Computed values

compound & space group & case & functional & remark & result \\
\hline
Nb4WMo3 & P4/mmm & Ta substituting for Mo (site 1 of 2), 1 in 12 & r2SCAN & - & a 3.225 Å; cell length c 12.91 Å; average nearest-neighbor distance at the 8-coordinate dopant site 2.820 Å; volumetric strain based on volume per atom 0.434 % \\
Ir-Cu compound Ir$_3$Cu & #12 & - & r2SCAN & - & a 8.834 Å; cell length b 2.710 Å; cell length c 4.637 Å \\
Ti$_3$C$_2$N & #12 & Hf substitutional on Ti (site 2 of 2), 1 out of 15 & r2SCAN & - & a 5.286 Å; cell length b 9.169 Å; cell length c 3.052 Å; average nearest-neighbor distance at the 6-coordinate dopant site 2.205 Å; volumetric strain based on volume per atom 1.732 % \\
Al3BNP3 & Cm & - & r2SCAN & - & a 11.69 Å; cell length b 3.507 Å; cell length c 6.177 Å; β (conventional cell) 99.01 deg \\
vanadium tin platinum sulfide (VSnPtS$_6$) & #8 & - & rVV10 & - & a 12.63 Å; cell length b 3.575 Å; cell length c 8.282 Å; ρ 5.034 g/cc; mean nearest-neighbor separation 2.439 Å; β (conventional cell) 100.6 deg \\
strontium ruthenium gallium oxide (Sr$_4$RuGaO$_8$) & #65 & Na substitutional on Sr (site 2 of 2), 25% Na substitution & r2SCAN & not the ground state & a 5.494 Å; cell length b 12.34 Å; cell length c 5.501 Å; average nearest-neighbor distance at the 9-coordinate dopant site 2.675 Å; volumetric strain based on volume per atom -2.123 % \\
Ba5Mg & P4/mmm & - & r2SCAN & - & a 4.437 Å; cell length c 17.97 Å; ρ 3.338 g/cc; mean nearest-neighbor separation 4.103 Å; minimum atomic pair distance r$_{min}$ 3.768 Å \\
Ag$_2$InGaSe$_2$Te$_2$ & #5 & Br substitutional on Se, 1 out of 8 & r2SCAN & - & a 8.919 Å; cell length b 12.03 Å; cell length c 6.272 Å; average nearest-neighbor distance at the 4-coordinate dopant site 2.946 Å; volumetric strain based on volume per atom 2.068 % \\
Ca-Mg-Ga compound CaMg$_5$Ga$_2$ & #12 & - & PBEsol & - & a 9.339 Å; cell length b 10.48 Å; cell length c 4.116 Å; ρ 2.764 g/cc; mean nearest-neighbor separation 2.807 Å; average distance between Ga and its 9 nearest neighbours 2.900 Å \\
strontium lanthanum nickel oxide (SrLaNiO$_4$) & #63 & Y substitutional on La, 1 out of 4 & r2SCAN & - & a 5.362 Å; cell length b 12.35 Å; cell length c 5.376 Å; average nearest-neighbor distance at the 9-coordinate dopant site 2.537 Å; volumetric strain based on volume per atom -1.026 % \\
GaBAsSb & #25 & - & r2SCAN & - & a 3.810 Å; cell length b 3.849 Å; cell length c 5.596 Å \\
copper gallium aluminum selenide (Cu$_2$GaAlSe$_4$) & #121 & Zn substitutional on Al, 1 out of 5 & r2SCAN & - & a 5.542 Å; cell length c 11.30 Å; average nearest-neighbor distance at the 4-coordinate dopant site 2.453 Å; volumetric strain based on volume per atom 0.049 % \\